First-principles data

[PBEsol] chalcopyrite BeSiAs2, (110) surface, film thickness 3.8 Å: surface energy σ = 0.82 J/m2
[PBEsol] tetragonal TaTiC2 [P4/mmm], (110) surface, film thickness 6.6 Å (remark: doubtful: it includes the strain energy of another functional's geometry): surface energy σ = 1.82 J/m2
[PBEsol] NiSi2 [Fm-3m], (110) surface, 5.7 Å film: surface energy σ = 1.50 J/m2
[MACE-MPA-0+D3(BJ) (machine-learned potential)] trigonal SnPb2Si3Ge6 [P31m], (10-10) surface, film thickness 12.4 Å: surface energy σ = 0.69 J/m2
[r2SCAN] trigonal scandium(III) oxide [P-3m1], (0001) surface, film thickness 16.7 Å: surface energy σ = 0.64 J/m2
[LDA] orthorhombic InGa2Al2As5 [Imm2], (010) surface, film thickness 8.1 Å: surface energy σ = 0.79 J/m2
[PBE+D3] zinc-blende aluminium nitride, (110) surface, film thickness 9.3 Å (remark: doubtful: it includes the strain energy of another functional's geometry): surface energy σ = 2.61 J/m2
[PBEsol] HfThSi2O8 [I-4m2], (100) surface, 3.4 Å film: surface energy σ = 0.94 J/m2
[r2SCAN] tetragonal TiAu2 [I4/mmm], (001) surface, film thickness 8.5 Å (remark: doubtful: it includes the strain energy of another functional's geometry): surface energy σ = 1.75 J/m2
[r2SCAN+D3(BJ)] In4AlP2As3 [I-4m2], (100) surface, 4.2 Å film (remark: doubtful: it includes the strain energy of another functional's geometry): surface energy σ = 0.67 J/m2
[PET-MAD-S 1.6 (machine-learned potential)] monoclinic Ga2NAs [C2/m], (110) surface, film thickness 10.2 Å: surface energy σ = 0.88 J/m2
[PBEsol] orthorhombic CoNiB2 [Pmn21], (100) surface, film thickness 7.4 Å: surface energy σ = 3.15 J/m2